Simulation summary

Task: estimate the r2SCAN+rVV10 result for C32H30Cl2N6Pd (C2).
Answer: average atomic basin volume of nitrogen from Bader analysis 11.3 Å3, average atomic basin volume of hydrogen from Bader analysis 6.5 Å3, average atomic basin volume of palladium from Bader analysis 20.6 Å3, average atomic basin volume of carbon from Bader analysis 11.0 Å3 and average atomic basin volume of chlorine from Bader analysis 30.2 Å3

Q: What does r2SCAN give for SrIr2Al2 intermetallic (P4/nmm)?
A: The average atomic basin volume of strontium from Bader analysis is 17.1 Å3, the average atomic basin volume of iridium from Bader analysis is 31.9 Å3 and the average atomic basin volume of aluminum from Bader analysis is 6.9 Å3.

Task: estimate the r2SCAN result for Ni3Rh2 intermetallic (R-3m).
Answer: average atomic basin volume of nickel from Bader analysis 11.0 Å3 and average atomic basin volume of rhodium from Bader analysis 14.0 Å3

Task: estimate the r2SCAN+rVV10 result for CaLaY2Bi4 intermetallic (P2/m).
Answer: average atomic basin volume of calcium from Bader analysis 15.5 Å3, average atomic basin volume of lanthanum from Bader analysis 24.6 Å3, average atomic basin volume of yttrium from Bader analysis 17.8 Å3 and average atomic basin volume of bismuth from Bader analysis 47.3 Å3

Q: What does r2SCAN give for Ca2C3 (calcium carbide) (Fdd2)?
A: The average atomic basin volume of calcium from Bader analysis is 14.1 Å3 and the average atomic basin volume of carbon from Bader analysis is 17.4 Å3.

Q: What does r2SCAN+U give for Na2FeReO6 (R-3)?
A: The average atomic basin volume of sodium from Bader analysis is 7.9 Å3, the average atomic basin volume of iron from Bader analysis is 7.4 Å3, the average atomic basin volume of rhenium from Bader analysis is 8.5 Å3 and the average atomic basin volume of oxygen from Bader analysis is 13.1 Å3.

Task: estimate the r2SCAN result for Nb32N3 (niobium nitride) (P2/m).
Answer: average atomic basin volume of niobium from Bader analysis 17.7 Å3 and average atomic basin volume of nitrogen from Bader analysis 10.2 Å3

Task: estimate the r2SCAN result for BaPa2F11 (Ibam).
Answer: average atomic basin volume of barium from Bader analysis 24.5 Å3, average atomic basin volume of protactinium from Bader analysis 16.3 Å3 and average atomic basin volume of fluorine from Bader analysis 16.8 Å3

Task: estimate the r2SCAN result for ZnScF5 (C2/c).
Answer: average atomic basin volume of zinc from Bader analysis 9.3 Å3, average atomic basin volume of scandium from Bader analysis 8.2 Å3 and average atomic basin volume of fluorine from Bader analysis 15.3 Å3

Task: estimate the r2SCAN result for Ca2Pd6Bi (C2/m).
Answer: average atomic basin volume of calcium from Bader analysis 13.8 Å3, average atomic basin volume of palladium from Bader analysis 20.9 Å3 and average atomic basin volume of bismuth from Bader analysis 23.9 Å3

Q: What does r2SCAN give for CaCu2O4 (calcium copper oxide) (I41/amd)?
A: The average atomic basin volume of calcium from Bader analysis is 13.4 Å3, the average atomic basin volume of copper from Bader analysis is 10.0 Å3 and the average atomic basin volume of oxygen from Bader analysis is 14.5 Å3.

Q: What does r2SCAN give for Sr2Pd4Zn3In intermetallic (P-4m2)?
A: The average atomic basin volume of strontium from Bader analysis is 18.8 Å3, the average atomic basin volume of palladium from Bader analysis is 24.0 Å3, the average atomic basin volume of zinc from Bader analysis is 16.5 Å3 and the average atomic basin volume of indium from Bader analysis is 21.4 Å3.